Computed values

Ba3 Fe2 La1 O9 (P-3m1) | r²SCAN+U (remark: metallic, and in good metals electrons carry most of the heat) | Pugh ratio (K/G): 1.88 | P-wave velocity V_P: 5.61 km s⁻¹ | transverse speed of sound: 3.13 km s⁻¹ | v_m: 3.49 km s⁻¹ | Θ_D: 429 K | κ_ph,min: 1.1 W/mK
Ge1 In1 Pt2 Sr1 (P21/m) | r2SCAN meta-GGA | mean Sr Bader volume: 18.2 Å³ | mean Pt Bader volume: 26.0 Å³ | mean In Bader volume: 20.5 Å³ | mean Ge Bader volume: 16.1 Å³